Compound, Symmetry, Theory, Result
monoclinic Ge2SnN4, Pm, DFT (r2SCAN), density 5.549 g/cc; average nearest-neighbor distance 1.864 Å; lattice parameter along the a axis 8.267 Å; unit-cell edge length b 3.195 Å; lattice constant c 8.268 Å; conventional unit cell angle β 118.7 deg
RuCo5, P2/m, DFT-PBE, density of electronic states g(E) within roughly 0.2 eV on either side of the Fermi level 1.409 states/eV per atom; spin polarization near EF -44.32 %; largest on-site spin moment 1.737 μB